First-principles data

With r2SCAN meta-GGA, we obtain for Al₄Sc₃La [Pmma] an occupation n_5d per La atom of 2.7, an occupied La 5d band centre relative to EF of -1.97 eV, an occupation n_4f per La atom of 0.1, an occupied La 4f band centre relative to EF of -1.22 eV, an occupation n_3d per Sc atom of 1.9 and an occupied Sc 3d band centre relative to EF of -1.59 eV.
Calculations on L12 Pd₃La with r2SCAN meta-GGA (remark: metallic, and in good metals electrons carry most of the heat) yield an electronic contribution to the thermal conductivity at 300 K (Wiedemann–Franz law) of 93 W/(m K), a Pugh's ductility index (B/G) of 2.53, a longitudinal wave speed cL of 4.20 km/s, a vt of 2.14 km/s, an average acoustic velocity of 2.40 km/s, a Debye temperature of 269 K and a minimum lattice contribution to the thermal conductivity of 0.67 W/(m K).
With r²SCAN shifted to the HSE06 gap + SOC, we obtain for PbSrBr₂F₂ [P4mm] a static refractive index n(0) of 2.02, an ε∞ of 4.07, a real part of the complex refractive index at 589 nm of 2.09, a birefringence in the long-wavelength limit of 0.100, an optical anisotropy Δn (589 nm) of 0.118 and an Abbe number Vd of 19.
Calculations on RuMn₂Ti₃Si₃ [Amm2] with r2SCAN meta-GGA yield a Ru atomic magnetic moment μ(Ru) of 0.24 Bohr magnetons.